First-principles data

With r2SCAN with a full core hole, we obtain for an O atom (neighbours Ga at 1.77 Å (which has 4 O), Zn at 2.03 Å (4 O), In at 2.14 Å (5 O)) in underdense amorphous InGaZnO4 of density 4.75 g/cm³ (defect-free, melt-quenched sample 3, broadened by 1 eV, energy scale aligned to the experimental peak of ZnO) (remark: such values missed their lab check; a learned potential made the glass) a X-ray absorption onset E_onset at the O K edge (0.25 Mb criterion) of 531.71 eV, an O K-edge XAS centroid (528–548 eV) of 538.46 eV, an O K-edge XAS peak position (1st of 3 peaks) of 533.9 eV, an energy position of oxygen K-edge XANES peak 2 of 3 of 536.2 eV and an O K-edge XAS peak energy E_peak (3rd of 3) of 543.2 eV.